Relaxed structures from a DFT study of the O vacancy at the threading screw (c-type) dislocation in ZnO (P63mc)

They can include metastable forms and reference structures, such as a clean host or a free molecule. Learned potentials proposed many of the starting structures, and made any amorphous part.

The defect in the dipole's cell (O335Zn336, charge +2), relaxed in r2SCAN:
671
Lattice="17.7143 -19.567 2.6031 20.9673 19.567 -2.603 0 0 10.4225" pbc="T T T"
O 27.645 12.136 -1.497
O 18.029 12.114 -1.368
O 21.223 12.13 -1.253
O 24.436 12.144 -1.298
O 16.407 14.888 -1.309
Zn 14.751 10.226 -1.05
O 19.594 14.96 -1.119
O 22.821 14.96 -1.091
Zn 16.393 7.47 -0.858
Zn 27.694 10.263 -0.917
Zn 26.06 7.474 -0.778
Zn 17.998 10.232 -0.78
Zn 16.361 12.978 -0.808
O 21.184 17.761 -0.805
Zn 19.607 7.435 -0.672
Zn 21.221 10.245 -0.671
Zn 24.451 10.265 -0.718
Zn 26.083 13.056 -0.709
Zn 17.991 4.644 -0.592
Zn 22.842 7.448 -0.644
Zn 19.599 13.044 -0.62
Zn 22.836 13.052 -0.587
Zn 21.227 4.651 -0.488
Zn 24.467 4.65 -0.537
Zn 17.947 15.81 -0.469
Zn 21.208 15.83 -0.375
Zn 19.623 1.871 -0.25
Zn 22.85 1.872 -0.227
O 35.619 1.862 -0.235
O 5.123 4.658 -0.118
Zn 1.872 0.9 0.105
Zn 5.109 0.895 0.09
O 8.303 4.778 0.075
Zn 14.603 -0.894 0.163
Zn 8.31 0.852 0.178
Zn 37.314 0.883 0.167
O 9.768 2.128 0.161
O 34.069 4.668 0.244
O 29.05 -2.14 0.287
Zn 27.575 -0.879 0.292
O 32.374 1.87 0.281
Zn 34.099 0.792 0.373
O 9.998 7.468 0.412
Zn 16.352 -3.668 0.499
Zn 6.728 3.669 0.491
Zn 26.052 -3.682 0.557
O 11.651 4.647 0.592
O 11.602 10.281 0.574
Zn 11.539 1.543 0.741
O 30.847 4.686 0.729
O 30.93 -4.672 0.771
Zn 13.134 -3.586 0.84
Zn 8.286 6.582 0.847
O 13.218 7.471 0.783
Zn 9.829 3.924 0.914
O 29.248 7.469 0.922
O 14.807 10.288 0.931
Zn 27.608 -6.571 0.961
Zn 30.728 -1.426 0.956
Zn 32.543 3.751 1.002
O 8.273 -4.604 1.077
Zn 29.134 -3.916 1.08
O 13.449 1.989 1.066
O 14.841 4.693 1.125
O 16.429 7.471 1.121
O 27.627 10.256 1.063
Zn 11.569 -6.485 1.229
O 9.952 -1.706 1.186
O 29.292 1.896 1.177
O 27.613 4.675 1.206
Zn 11.541 6.523 1.211
O 26.012 7.465 1.199
O 18.014 10.286 1.198
O 16.386 13.123 1.166
O 32.581 -1.985 1.348
O 19.615 7.437 1.307
O 22.825 7.441 1.336
O 21.213 10.272 1.307
O 24.413 10.286 1.261
O 26.026 13.1 1.273
Zn 9.954 -9.302 1.377
Zn 30.847 -6.559 1.367
O 5.086 -4.605 1.399
Zn 31.031 1.113 1.415
O 18.003 4.605 1.389
O 24.45 4.61 1.448
Zn 30.928 6.561 1.365
Zn 13.136 9.335 1.391
O 19.601 13.107 1.358
O 22.806 13.098 1.391
Zn 9.971 -3.68 1.493
O 21.225 4.611 1.494
Zn 29.303 9.351 1.538
O 17.956 15.921 1.505
Zn 8.348 -6.496 1.604
O 6.697 -1.804 1.569
O 16.366 1.762 1.645
Zn 13.152 3.822 1.641
Zn 29.309 3.816 1.593
Zn 14.755 6.58 1.648
Zn 14.724 12.138 1.583
O 21.181 15.902 1.602
O 3.473 -1.804 1.744
O 19.611 1.797 1.733
O 26.133 1.8 1.668
Zn 27.678 6.584 1.715
Zn 16.361 9.344 1.712
Zn 27.658 12.103 1.743
Zn 32.418 -3.865 1.822
O 35.621 -1.793 1.801
O 22.866 1.799 1.755
Zn 26.048 9.343 1.801
Zn 17.971 6.512 1.897
Zn 19.589 9.318 1.895
Zn 22.824 9.325 1.928
Zn 17.961 12.138 1.86
Zn 24.438 12.14 1.935
Zn 16.28 14.954 1.887
Zn 6.751 -3.733 1.994
Zn 16.339 3.715 1.98
Zn 21.21 6.518 2.004
Zn 24.447 6.522 1.953
Zn 21.198 12.125 1.977
O 17.941 -1.002 2.064
O 21.223 -0.99 2.062
O 24.495 -0.994 2.103
O 1.863 0.976 2.088
O 5.125 0.987 2.079
O 37.292 0.964 2.15
Zn 26.085 3.733 2.063
Zn 19.553 14.924 2.117
Zn 22.809 14.922 2.139
Zn 3.495 -3.73 2.175
O 14.572 -1.057 2.198
Zn 11.054 -0.635 2.249
O 8.353 1.018 2.18
Zn 19.587 3.724 2.166
Zn 22.834 3.724 2.189
O 19.593 -3.761 2.347
O 27.704 -0.953 2.268
Zn 8.253 -0.918 2.261
Zn 14.643 0.95 2.264
Zn 27.81 0.978 2.276
O 19.579 -14.918 2.439
O 22.856 -3.755 2.377
Zn 5.111 -0.954 2.436
Zn 17.971 0.937 2.435
Zn 24.494 0.943 2.447
O 34.033 0.909 2.355
Zn 21.15 17.7 2.41
O 21.219 -6.532 2.54
O 16.334 -3.761 2.478
O 26.12 -3.724 2.549
Zn 33.88 -1.108 2.528
Zn 1.863 -0.955 2.502
Zn 37.272 -0.981 2.535
Zn 21.224 0.939 2.472
O 6.749 3.761 2.482
O 16.316 -14.927 2.553
O 17.963 -12.138 2.627
O 21.212 -12.12 2.591
O 19.594 -9.331 2.625
O 17.975 -6.537 2.59
O 24.479 -6.52 2.65
O 30.71 -0.31 2.598
O 24.433 -12.065 2.712
O 16.358 -9.344 2.742
O 22.832 -9.302 2.66
O 11.548 1.124 2.688
O 14.729 -12.115 2.818
O 14.733 -6.575 2.797
O 13.083 -3.8 2.828
Zn 16.303 -1.813 2.829
Zn 19.58 -1.838 2.779
Zn 22.841 -1.833 2.807
Zn 3.501 1.828 2.807
O 8.352 6.575 2.823
O 26.093 -9.297 2.86
O 27.718 -6.47 2.941
Zn 6.718 1.83 2.903
O 9.952 3.854 2.866
Zn 17.983 -15.887 3.027
Zn 21.212 -15.885 2.99
O 13.113 -9.315 3.01
Zn 21.214 -4.629 3.045
O 29.348 -3.621 3.015
Zn 26.083 -1.798 2.963
Zn 35.74 1.768 2.992
O 32.423 3.691 2.993
O 9.998 9.329 3.015
O 11.494 -12.105 3.141
Zn 17.984 -4.627 3.099
Zn 24.455 -4.617 3.139
Zn 5.103 4.64 3.101
Zn 14.766 -15.91 3.22
Zn 19.605 -13.083 3.178
Zn 22.822 -13.076 3.22
Zn 19.607 -7.446 3.21
Zn 22.827 -7.423 3.243
O 11.495 -6.503 3.21
Zn 29.323 -1.635 3.235
Zn 9.821 1.924 3.209
O 11.604 6.498 3.193
Zn 16.382 -13.084 3.291
Zn 18.003 -10.275 3.29
Zn 21.216 -10.259 3.251
Zn 16.402 -7.459 3.333
Zn 14.782 -4.671 3.297
O 30.856 6.489 3.349
Zn 24.421 -10.216 3.375
O 9.89 -9.302 3.356
Zn 26.047 -7.419 3.441
O 30.923 -6.45 3.351
Zn 13.197 -1.934 3.387
Zn 32.787 1.861 3.423
Zn 34.154 4.645 3.445
Zn 8.257 4.687 3.379
O 13.208 9.297 3.37
Zn 14.783 -10.247 3.482
Zn 27.654 -4.572 3.469
O 9.761 -3.832 3.463
O 29.251 9.319 3.519
Zn 13.175 -13.038 3.556
Zn 27.647 -10.236 3.641
Zn 13.174 -7.436 3.633
O 8.247 -6.54 3.585
O 13.149 3.585 3.61
O 29.201 3.778 3.604
O 14.793 6.457 3.622
Zn 9.93 7.452 3.629
O 14.815 12.116 3.559
O 27.625 6.565 3.697
O 16.41 9.286 3.689
O 27.628 12.117 3.722
Zn 11.565 -10.232 3.794
Zn 29.245 -7.422 3.774
Zn 11.544 -4.608 3.799
O 32.456 -3.535 3.799
Zn 11.481 4.639 3.845
O 26.022 9.332 3.779
Zn 11.543 10.264 3.806
O 18.02 12.114 3.836
O 18.008 6.458 3.875
O 24.44 6.464 3.935
O 19.622 9.286 3.872
O 22.83 9.299 3.907
O 24.432 12.151 3.913
O 16.422 14.95 3.863
Zn 9.952 -7.433 4.001
Zn 30.79 -4.608 3.989
O 6.664 -3.642 3.984
O 11.345 -1.387 3.952
O 16.383 3.639 3.958
Zn 30.943 4.644 3.961
O 21.227 6.471 3.982
Zn 13.126 7.436 4.03
O 21.222 12.125 3.958
O 26.074 3.625 4.06
O 19.608 3.665 4.144
Zn 29.318 7.473 4.146
O 19.603 14.951 4.099
O 22.828 14.961 4.12
O 3.441 -3.666 4.155
O 8.162 -0.79 4.242
O 22.837 3.659 4.168
Zn 14.749 10.237 4.162
Zn 9.548 -2.133 4.334
O 14.631 0.832 4.265
O 27.63 0.77 4.321
Zn 12.798 1.724 4.321
Zn 14.698 4.604 4.317
Zn 16.353 7.424 4.348
Zn 27.685 10.246 4.303
Zn 8.266 -4.749 4.359
O 5.031 -0.874 4.416
O 24.428 0.844 4.434
O 17.955 0.879 4.412
Zn 27.609 4.796 4.431
Zn 26.034 7.497 4.44
Zn 17.979 10.229 4.421
Zn 16.365 13.032 4.364
O 21.202 17.764 4.392
O 1.802 -0.888 4.481
O 33.809 -0.905 4.507
O 37.204 -0.889 4.513
O 21.209 0.878 4.451
Zn 28.755 2.237 4.52
Zn 19.589 7.429 4.534
Zn 21.211 10.239 4.538
Zn 24.438 10.274 4.494
Zn 26.078 13.065 4.503
Zn 5.087 -4.64 4.625
Zn 17.948 4.628 4.62
Zn 22.831 7.443 4.566
Zn 19.594 13.034 4.589
Zn 22.83 13.054 4.623
Zn 21.209 4.643 4.721
Zn 24.454 4.641 4.673
Zn 17.967 15.816 4.74
O 16.367 -1.884 4.818
O 19.624 -1.884 4.761
O 22.909 -1.884 4.792
Zn 32.028 -1.866 4.819
Zn 16.258 1.846 4.776
O 3.486 1.872 4.789
Zn 21.216 15.834 4.828
Zn 6.659 -1.862 4.891
Zn 35.542 -1.871 4.938
Zn 26.017 1.818 4.91
O 6.795 1.864 4.888
O 17.951 -15.827 5.009
O 21.21 -15.816 4.971
O 21.247 -4.652 5.027
Zn 3.441 -1.869 4.979
O 26.267 -1.852 4.955
O 35.549 1.828 4.976
Zn 19.568 1.862 4.951
Zn 22.819 1.856 4.977
O 17.98 -4.657 5.08
O 24.538 -4.634 5.126
O 10.125 1.884 5.14
O 5.14 4.644 5.085
O 14.692 -15.867 5.204
O 19.593 -13.041 5.158
O 22.84 -13.021 5.201
O 21.226 -10.234 5.232
O 19.607 -7.449 5.19
O 22.868 -7.423 5.224
O 29.828 -1.761 5.185
O 16.335 -13.058 5.273
O 17.983 -10.268 5.27
O 16.383 -7.495 5.312
O 14.795 -4.774 5.277
Zn 17.998 -0.901 5.284
Zn 21.251 -0.917 5.285
Zn 24.534 -0.927 5.336
Zn 1.861 0.903 5.318
Zn 5.131 0.898 5.307
O 32.322 1.899 5.304
O 8.402 4.653 5.349
Zn 17.977 -17.748 5.449
O 24.472 -10.205 5.353
O 26.133 -7.412 5.419
O 27.845 -4.578 5.444
O 13.329 -2.121 5.362
Zn 14.794 -0.853 5.38
Zn 27.96 -0.944 5.44
Zn 8.475 0.891 5.385
Zn 37.274 0.878 5.394
O 34.056 4.665 5.425
O 13.101 -13.051 5.537
O 14.725 -10.254 5.463
O 13.101 -7.458 5.616
Zn 19.615 -3.688 5.579
Zn 22.862 -3.696 5.601
Zn 34.01 0.766 5.577
O 10.007 7.446 5.609
Zn 19.597 -14.941 5.67
Zn 16.376 -3.669 5.69
Zn 6.739 3.666 5.72
Zn 16.371 -14.954 5.781
Zn 21.209 -12.115 5.822
O 11.496 -10.261 5.776
O 29.351 -7.439 5.751
Zn 18.001 -6.487 5.817
Zn 21.222 -6.485 5.772
O 11.445 -4.637 5.797
Zn 26.114 -3.671 5.78
O 11.636 4.638 5.818
O 11.602 10.247 5.784
Zn 17.993 -12.142 5.86
Zn 19.605 -9.305 5.856
Zn 22.82 -9.281 5.896
Zn 24.459 -6.472 5.883
Zn 11.554 -1.535 5.943
Zn 14.784 -12.122 6.047
Zn 24.407 -12.082 5.955
Zn 16.403 -9.338 5.979
O 9.878 -7.452 5.985
O 31.009 -4.625 5.973
O 30.806 4.614 5.954
Zn 8.333 6.494 6.04
O 13.205 7.438 6.006
Zn 26.054 -9.28 6.084
Zn 14.818 -6.573 6.05
Zn 27.693 -6.446 6.144
Zn 13.27 -3.915 6.115
Zn 9.955 3.587 6.058
O 29.242 7.466 6.127
O 14.809 10.248 6.14
Zn 13.171 -9.316 6.242
Zn 29.375 -3.524 6.165
O 8.252 -4.683 6.335
O 9.641 -1.982 6.277
Zn 30.795 1.61 6.319
Zn 32.571 3.788 6.259
O 14.816 4.606 6.29
O 16.412 7.432 6.324
O 27.647 10.29 6.283
O 16.443 13.013 6.343
Zn 11.57 -12.115 6.379
Zn 11.558 -6.509 6.414
O 13.141 1.708 6.393
O 28.969 2.004 6.414
O 27.576 4.716 6.406
Zn 11.524 6.489 6.446
O 26.009 7.489 6.417
O 18.027 10.233 6.398
O 19.62 7.423 6.513
O 22.829 7.441 6.545
O 21.224 10.263 6.517
O 24.423 10.294 6.472
O 26.049 13.113 6.483
Zn 9.96 -9.312 6.588
Zn 30.859 -6.494 6.596
O 5.086 -4.596 6.605
O 18 4.607 6.604
Zn 30.915 6.538 6.559
Zn 13.138 9.305 6.599
O 19.622 13.082 6.569
O 22.826 13.096 6.601
Zn 13.119 3.685 6.705
O 21.227 4.609 6.701
O 24.442 4.612 6.652
O 18.013 15.901 6.726
Zn 9.943 -3.813 6.849
O 32.487 -1.729 6.78
O 16.391 1.803 6.773
Zn 14.742 6.5 6.821
Zn 29.311 9.352 6.75
Zn 14.747 12.1 6.774
O 21.225 15.895 6.807
Zn 8.337 -6.568 6.853
O 6.725 -1.759 6.864
O 35.696 -1.802 6.928
O 19.609 1.801 6.934
O 26.066 1.769 6.892
Zn 16.363 9.305 6.912
Zn 32.462 -3.756 6.983
O 3.481 -1.796 6.961
O 22.849 1.797 6.96
Zn 29.238 3.918 6.968
Zn 27.666 6.617 6.96
Zn 26.064 9.371 7.018
Zn 17.972 6.512 7.105
Zn 19.608 9.297 7.106
Zn 22.84 9.323 7.138
Zn 18.009 12.067 7.075
Zn 24.464 12.149 7.145
Zn 16.438 14.778 7.141
Zn 6.751 -3.71 7.194
Zn 16.337 3.733 7.201
Zn 21.217 6.514 7.214
Zn 24.45 6.523 7.163
Zn 21.227 12.113 7.19
O 17.979 -0.994 7.273
O 21.252 -0.991 7.269
O 24.541 -1.003 7.318
O 1.861 0.983 7.3
O 5.146 1 7.291
Zn 26.07 3.72 7.267
Zn 19.617 14.894 7.323
O 17.904 -17.704 7.432
Zn 3.499 -3.724 7.39
O 14.75 -1.021 7.381
O 37.258 0.979 7.374
O 8.514 1.055 7.421
Zn 19.589 3.726 7.369
Zn 22.833 3.723 7.4
Zn 22.852 14.918 7.351
O 27.94 -1.092 7.45
Zn 8.452 -0.951 7.483
Zn 12.032 0.643 7.454
Zn 14.834 0.918 7.466
O 33.96 1.023 7.55
O 19.611 -3.761 7.56
O 22.872 -3.767 7.581
Zn 17.976 0.947 7.631
Zn 27.659 0.868 7.554
Zn 21.248 17.682 7.637
O 19.577 -14.926 7.65
O 16.353 -3.764 7.68
Zn 37.319 -0.967 7.744
Zn 1.873 -0.948 7.713
Zn 5.121 -0.94 7.66
Zn 34.179 -0.95 7.71
Zn 31.376 -0.584 7.734
Zn 21.211 0.937 7.682
Zn 24.439 0.93 7.698
O 6.759 3.757 7.7
O 16.303 -14.939 7.761
O 17.961 -12.147 7.839
O 21.218 -12.133 7.802
O 19.595 -9.34 7.836
O 17.98 -6.546 7.798
O 21.225 -6.542 7.751
O 26.134 -3.771 7.756
O 24.465 -12.12 7.931
O 22.841 -9.326 7.873
O 24.477 -6.535 7.86
O 11.552 -1.123 7.887
O 14.725 -12.12 8.025
O 16.359 -9.349 7.956
O 14.751 -6.572 8.026
Zn 19.611 -1.837 7.992
Zn 22.867 -1.846 8.008
Zn 3.511 1.834 8.009
O 10.008 3.798 8.046
O 8.36 6.571 8.016
O 26.089 -9.331 8.062
O 27.716 -6.551 8.119
O 13.147 -3.854 8.067
Zn 16.387 -1.831 8.102
Zn 26.149 -1.839 8.095
Zn 6.788 1.811 8.053
Zn 17.976 -15.89 8.237
Zn 21.218 -15.886 8.199
O 13.109 -9.321 8.221
O 29.381 -3.765 8.153
O 30.83 1.179 8.2
Zn 35.69 1.817 8.202
O 32.48 3.769 8.227
O 9.981 9.31 8.226
Zn 18.004 -4.637 8.299
Zn 21.23 -4.637 8.256
Zn 5.112 4.625 8.324
Zn 14.75 -15.926 8.416
Zn 19.607 -13.089 8.39
Zn 22.828 -13.09 8.434
O 11.486 -12.12 8.359
Zn 19.613 -7.454 8.421
O 11.495 -6.493 8.397
Zn 24.461 -4.633 8.365
Zn 13.28 -1.92 8.406
O 11.599 6.502 8.428
Zn 16.377 -13.094 8.502
Zn 18.005 -10.284 8.504
Zn 21.218 -10.271 8.463
Zn 22.83 -7.443 8.454
Zn 8.312 4.671 8.517
O 30.852 6.505 8.536
Zn 24.43 -10.26 8.579
O 9.893 -9.289 8.569
Zn 16.417 -7.47 8.558
Zn 26.042 -7.453 8.638
O 30.925 -6.507 8.576
Zn 14.845 -4.68 8.582
Zn 27.675 -4.662 8.617
Zn 9.893 1.935 8.606
O 13.205 9.302 8.58
Zn 14.781 -10.252 8.695
Zn 32.592 1.893 8.721
O 13.324 3.829 8.676
Zn 34.19 4.673 8.689
O 29.251 9.314 8.728
Zn 13.178 -13.042 8.773
Zn 27.643 -10.264 8.847
Zn 13.172 -7.437 8.833
O 8.302 -6.451 8.828
O 9.949 -3.58 8.819
Zn 29.252 -1.939 8.768
O 14.842 6.54 8.802
Zn 9.921 7.438 8.85
O 14.818 12.101 8.758
O 32.625 -3.84 8.931
O 29.246 3.694 8.91
O 27.646 6.506 8.932
O 16.428 9.316 8.893
Zn 11.561 -10.239 9.009
Zn 29.243 -7.456 8.99
Zn 11.546 4.614 9.016
O 26.038 9.321 8.994
Zn 11.529 10.231 9.016
Zn 11.618 -4.629 9.05
O 18.025 6.47 9.087
O 24.445 6.472 9.143
O 19.632 9.29 9.086
O 22.836 9.302 9.118
Zn 9.972 -7.423 9.234
Zn 30.843 -4.654 9.206
O 6.71 -3.638 9.173
O 11.74 1.372 9.167
O 16.418 3.641 9.191
O 26.061 3.647 9.248
Zn 30.954 4.668 9.172
O 21.238 6.476 9.193
Zn 13.139 7.439 9.222
O 19.633 3.667 9.35
O 3.483 -3.668 9.369
O 31.058 -1.288 9.426
O 14.915 0.786 9.448
O 22.848 3.668 9.379
Zn 29.317 7.466 9.364
Zn 8.4 -4.595 9.527
Zn 10.315 -1.717 9.536
O 8.47 -0.835 9.484
O 27.703 0.795 9.544
Zn 13.533 2.132 9.543
Zn 6.739 -7.412 9.552
O 5.138 -0.884 9.638
O 18.039 0.869 9.611
Zn 29.362 1.842 9.558
Zn 14.818 4.75 9.572
O 1.878 -0.892 9.693
O 37.332 -0.893 9.722
O 34.201 -0.839 9.67
O 21.247 0.881 9.662
O 24.477 0.878 9.674
Zn 27.672 4.688 9.651
Zn 5.146 -4.625 9.838
Zn 32.79 -2.167 9.834
O 19.576 -1.884 9.975
O 22.833 -1.891 9.989
Zn 6.841 -1.845 9.994
O 3.483 1.879 9.992
O 6.733 1.882 10.043
O 16.28 -1.87 10.087
O 26.061 -1.9 10.074
Zn 16.418 1.862 10.094
Zn 26.114 1.869 10.101
O 17.955 -15.819 10.216
O 21.214 -15.811 10.179
O 21.212 -4.657 10.237
Zn 3.528 -1.869 10.183
O 17.943 -4.652 10.283
O 24.472 -4.658 10.344
O 12.95 -1.888 10.337
Zn 35.76 -1.922 10.256
O 14.706 -15.827 10.396
O 19.587 -13.037 10.369
O 22.832 -13.037 10.413
O 21.21 -10.24 10.442
O 19.583 -7.445 10.401
O 22.836 -7.439 10.432
O 16.338 -13.044 10.482
O 17.966 -10.25 10.483
O 16.34 -7.45 10.535
Zn 17.945 -0.902 10.502
Zn 21.2 -0.913 10.5
Zn 24.427 -0.911 10.539
O 24.445 -10.235 10.556
O 26.063 -7.484 10.619
O 27.655 -4.766 10.597
O 14.684 -4.655 10.552
Zn 17.966 -17.74 10.652
O 13.113 -13.027 10.749
O 14.722 -10.237 10.673
O 13.084 -7.446 10.813
Zn 19.585 -3.688 10.788
Zn 22.821 -3.693 10.818
Zn 19.601 -14.938 10.881
Zn 16.381 -14.94 10.993
Zn 21.207 -12.121 11.033
O 11.494 -10.249 10.986
O 29.311 -7.471 10.973
Zn 17.984 -6.478 11.034
Zn 21.202 -6.487 10.983
O 11.451 -4.639 11.024
Zn 17.992 -12.127 11.07
Zn 19.597 -9.301 11.068
Zn 22.808 -9.294 11.103
Zn 24.428 -6.492 11.089
Zn 24.408 -12.111 11.155
Zn 16.388 -9.303 11.189
O 9.886 -7.438 11.21
Zn 14.762 -6.492 11.245
Zn 14.792 -12.102 11.262
Zn 26.022 -9.333 11.3
Zn 13.167 -9.297 11.453
Zn 11.567 -12.107 11.583
O 17.936 -17.692 12.633
